Computed values

Crystal; Space group; System; observed; Functional; Result
LiNbO3; Pna21; -; LiNbO3 (R3c): smallest direct gap 3.8 eV (single crystal, optical absorption); HSE06; calculated least direct gap 4.64 eV
NaS2Sc; I41/amd; temperature: 300, bands: hse06, carriers: holes, doping: 19; -; perturbation theory (r2SCAN); electronic permittivity, as AMSET was given it 6.2